First-principles data

* CuAl2 in I4/mcm, (101) surface, C16 structure, 18.7 Å slab, relaxed in the 1×1 cell, cut between atomic planes 1.20 Å apart, with Al outermost on both sides, for the Al atom 1.80 Å below the outermost atom: r²SCAN vertical shift from the bulk lattice site (positive towards the vacuum) -0.07 angstrom, displacement parallel to the surface from the ideal bulk site 0.07 angstrom, net Bader charge 1.08 e, shortest aluminum-copper distance 2.526 angstrom
* Ge in Fd-3m, (111) surface, 29.5 Å slab, relaxed in the 1×1 cell, cut between atomic planes 2.46 Å apart, for the Ge atom 0.77 Å below the outermost atom: r²SCAN vertical shift from the bulk lattice site (positive towards the vacuum) 0.04 angstrom, displacement parallel to the surface from the ideal bulk site 0.00 angstrom, net Bader charge -0.02 e, minimum Ge-Ge distance 2.445 angstrom, local magnetic moment 0.03 Bohr magnetons
* cobalt aluminide (CoAl) in Pm-3m, (110)-oriented surface, 16.0 Å slab, relaxed in the 1×1 cell, cut between atomic planes 1.99 Å apart, with Co and Al outermost on both sides, for the Co atom 0.18 Å below the outermost atom: r²SCAN vertical shift from the bulk lattice site (positive towards the vacuum) -0.08 angstrom, displacement parallel to the surface from the ideal bulk site 0.00 angstrom, net Bader charge -1.86 e, shortest cobalt-aluminum distance 2.365 angstrom
* trinickel silicide (Ni<sub>3</sub>Si) in Pm-3m, (100)-oriented surface, L12 structure, 17.3 Å slab, relaxed in the 1×1 cell, cut between atomic planes 1.73 Å apart, with Ni and Si outermost on one side and Ni on the other, on the side cut with Ni and Si outermost, for the Si atom 0.20 Å below the outermost atom: r²SCAN (remark: r2SCAN probably overstates the clean faces' magnetism) vertical shift from the bulk lattice site (positive towards the vacuum) -0.12 angstrom, displacement parallel to the surface from the ideal bulk site 0.00 angstrom, net Bader charge 0.30 e, shortest silicon-nickel distance 2.346 angstrom, local magnetic moment 0.00 Bohr magnetons
* hafnia (HfO<sub>2</sub>) in Pca2<sub>1</sub>, (100)-oriented surface, polar orthorhombic structure, axes b < c < a, 15.7 Å slab, relaxed in the 1×1 cell, cut between atomic planes 0.17 Å apart, with O outermost on both sides, for the O atom 0.20 Å below the outermost atom: r²SCAN (remark: may depend on the slab's thickness; not fully relaxed) vertical shift from the bulk lattice site (positive towards the vacuum) 0.18 angstrom, displacement parallel to the surface from the ideal bulk site 0.53 angstrom, net Bader charge -1.28 e, shortest oxygen-hafnium distance 1.998 angstrom
* Rh2Si in Pnma, (100) surface, Co2Si-type structure, axes b < a < c, 16.4 Å slab, relaxed in the 1×1 cell, cut between atomic planes 0.72 Å apart, with Rh outermost on both sides, on one of the slab's two faces, for the outermost Rh atom: r²SCAN outward relaxation from the bulk position (lower of 2 distinct values) -0.28 angstrom, outward displacement from the bulk site, higher of its 2 distinct values -0.04 angstrom, lateral shift from the ideal bulk position, minimum of 2 distinct values 0.09 angstrom, lateral relaxation from the bulk lattice site (higher of 2 distinct values) 0.12 angstrom, net Bader charge, the lower of its 2 different values -0.63 e, Bader charge (higher of 2 distinct values) -0.43 e
* W in Im-3m, step along [-111] on the (211) surface, unreconstructed, one layer high, from the vicinal (312) surface with terraces 6.7 Å wide, for the W atom with 10 neighbours within 3.28 Å: PBEsol displacement Δz from the ideal bulk site along the outward normal of the vicinal surface -0.09 angstrom, mean bond strain with respect to the bulk crystal -1.7 %, centroid of the occupied d-projected DOS with respect to E<sub>F</sub> -2.47 eV
* Al<sub>3</sub>Ir(10-10) surface in P6<sub>3</sub>/mmc, Na3As-type structure, 18.5 Å slab, relaxed in the 1×1 cell, a cut that shares one atomic plane's atoms between the two sides, with Al outermost on both sides, for the Ir atom 1.20 Å below the outermost atom: r²SCAN vertical shift from the bulk lattice site (positive towards the vacuum) -0.03 angstrom, displacement parallel to the surface from the ideal bulk site 0.00 angstrom, net Bader charge -4.98 e, shortest iridium-aluminum distance 2.42 angstrom
* titanium (Ti) in P6<sub>3</sub>/mmc, close-packed steps, alternately of type A and type B, between (0001) terraces, unreconstructed, one layer high, from the vicinal (01-16) surface with terraces 7.5 Å wide, with two sorts of step in turn, for the Ti atom with 10 neighbours within 3.41 Å: PBEsol displacement Δz from the ideal bulk site along the outward normal of the vicinal surface -0.04 angstrom, mean bond strain with respect to the bulk crystal -0.3 %, centroid of the occupied d-projected DOS with respect to E<sub>F</sub> -1.12 eV
* zirconium trialuminide (ZrAl<sub>3</sub>) in I4/mmm, (101)-oriented surface, D023 structure, 15.6 Å slab, relaxed in the 1×1 cell, cut between atomic planes 0.49 Å apart, with Al outermost on both sides, on one of the slab's two faces, for the Zr atom 0.89 Å below the outermost atom: r²SCAN vertical shift from the bulk lattice site (positive towards the vacuum) -0.01 angstrom, displacement parallel to the surface from the ideal bulk site 0.06 angstrom, net Bader charge 0.88 e, shortest zirconium-aluminum distance 2.811 angstrom
* aluminum arsenide (AlAs) in F-43m, (111)-oriented surface, 19.7 Å slab, relaxed in the 1×1 cell, cut between atomic planes 2.46 Å apart, with Al outermost on one side and As on the other, on the side cut with As outermost, for the outermost As atom: r²SCAN (remark: may depend on the slab's thickness) vertical shift from the bulk lattice site (positive towards the vacuum) -0.08 angstrom, displacement parallel to the surface from the ideal bulk site 0.00 angstrom, net Bader charge -1.60 e, shortest arsenic-aluminum distance 2.42 angstrom, local magnetic moment 0.32 Bohr magnetons
* zirconium dioxide (ZrO<sub>2</sub>) in P4<sub>2</sub>/nmc, (100)-oriented surface, tetragonal structure, 18.0 Å slab, relaxed in the 1×1 cell, cut between atomic planes 1.80 Å apart, with Zr and O outermost on both sides, for the O atom 1.83 Å below the outermost atom: r²SCAN (remark: may depend on the slab's thickness) vertical shift from the bulk lattice site (positive towards the vacuum) 0.14 angstrom, displacement parallel to the surface from the ideal bulk site 0.55 angstrom, net Bader charge -1.30 e, shortest oxygen-zirconium distance 2.023 angstrom
* CuBe in Pm-3m, (111) surface, 15.4 Å slab, relaxed in the 1×1 cell, cut between atomic planes 0.77 Å apart, with Cu outermost on one side and Be on the other, on the side cut with Be outermost, for the outermost Be atom: r²SCAN vertical shift from the bulk lattice site (positive towards the vacuum) -0.25 angstrom, displacement parallel to the surface from the ideal bulk site 0.00 angstrom, net Bader charge 1.30 e, shortest beryllium-copper distance 2.151 angstrom
* nickel monoaluminide (NiAl) in Pm-3m, (210)-oriented surface, 15.4 Å slab, relaxed in the 1×1 cell, cut between atomic planes 0.64 Å apart, with Ni outermost on one side and Al on the other, on the side cut with Al outermost, for the outermost Al atom: r²SCAN (remark: r2SCAN probably overstates the clean faces' magnetism) vertical shift from the bulk lattice site (positive towards the vacuum) -0.06 angstrom, displacement parallel to the surface from the ideal bulk site 0.14 angstrom, net Bader charge 1.25 e, shortest aluminum-nickel distance 2.368 angstrom
* zirconium nitride (ZrN) in Fm-3m, (111)-oriented surface, 15.9 Å slab, relaxed in the 1×1 cell, cut between atomic planes 1.32 Å apart, with N outermost on one side and Zr on the other, on the side cut with N outermost, for the Zr atom 0.76 Å below the outermost atom: r²SCAN (remark: r2SCAN probably overstates the clean faces' magnetism) vertical shift from the bulk lattice site (positive towards the vacuum) 0.24 angstrom, displacement parallel to the surface from the ideal bulk site 0.00 angstrom, net Bader charge 2.27 e, shortest zirconium-nitrogen distance 2.021 angstrom, local magnetic moment 0.00 Bohr magnetons
* cobalt (Co) in P6<sub>3</sub>/mmc, surface step with line direction [-12-10] on the (10-10) plane, unreconstructed, terrace ending in a close pair of planes, one layer high, from the vicinal (40-41) surface with terraces 15.8 Å wide, second lowest-energy edge termination in PBEsol, whose least coordinated atom is Co with 6 neighbours, mean over the Co atoms with 8 neighbours within 2.92 Å: PBEsol displacement Δz from the ideal bulk site along the outward normal of the vicinal surface -0.08 angstrom, mean bond strain with respect to the bulk crystal -1.3 %, centroid of the occupied d-projected DOS with respect to E<sub>F</sub> -2.05 eV, local magnetic moment 1.78 Bohr magnetons